First-principles data

| Crystal | Space group | System | Functional | Remark | Result |
|---|---|---|---|---|---|
| lead dioxide (100) surface | C2/m | 7.8 Å film | HSE06 hybrid DFT | doubtful: it includes the strain energy of another functional's geometry | surface energy 0.7 J m⁻² |
| Sn2SiSe2S2 | Cm | - | HSE06 hybrid DFT | - | ρ_calc 3.811 g/cm^3; avg. NN distance rNN 2.305 Å; unit-cell edge length a 10.02 Å; length of lattice vector b 7.839 Å; lattice constant c 6.209 Å; conventional unit-cell parameter β 119.4 deg |
| RhPdCuIn | F-43m | Zn substitutional on In (Zn_In), 25% Zn | r2SCAN meta-GGA | - | unit-cell edge length a 6.142 Å; ⟨dNN⟩ (dopant site, 8-fold coordination) 2.592 Å; relative change in mean atomic volume -2.757 % |
| Sr2Pt4CuAl3 | P-4m2 | neutral vacant Al site (Va_Al) (4-fold site), 30-atom cell | r²SCAN+SOC | - | average DOS within approximately ±0.4 eV of the Fermi level 0.387 states/eV per atom |
| BaI4 | P-1 | - | SevenNet-l3i5 (machine-learned potential) | - | lowest zone-centre optic mode frequency (negative when imaginary) 14.88 cm-1 |
| Ga2MnWO8 | Cmmm | Hg substitutional on Ga (Hg_Ga), 1 in 8 | PBEsol+DMFT | - | largest long-lived d-shell local moment in the paramagnetic state 2.971 Bohr magnetons; max. instantaneous d moment 3.174 Bohr magnetons |
| Ta2AgAl3 (10-10) surface | P63/mmc | 13.4 Å film | SevenNet-0 (machine-learned potential) | - | surface energy 1.6 J m⁻² |
| BaPtAl2 (11-20) surface | R3m | 10.9 Å film | HSE06 hybrid DFT | doubtful | average DOS within approximately ±0.2 eV of the Fermi level 0.365 states/eV per atom |